β-Si$_3$N$_4$, Au$_\text{Si}$ center, charge -3, atom: N with 2 Si at 1.67 to 1.71 Å and 1 Au at 2.05 Å, 2.1 Å from the defect; DFT (r2SCAN); QTAIM atomic charge of N in the ground state -2.03 e; N Bader charge variation ΔQ with respect to the perfect lattice 0.28 e
α-cristobalite SiO$_2$(101) with 4.9 Q³ silanols/nm², N atom (in a molecule with no bond to the surface; bonded to 2 H and N; accepting an H bond from O) of intact adsorbed tBuNHNH2, surface concentration Γ = 0.61 nm⁻²; r2SCAN on r2SCAN+rVV10 geometries; atoms-in-molecules (AIM) charge on N in the ground state -0.82 e; Bader atomic charge q(N) in the core-hole final state, hole charge counted -0.94 e; adsorbate Bader electron gain in the core-hole state (overstates charge transfer) 0.12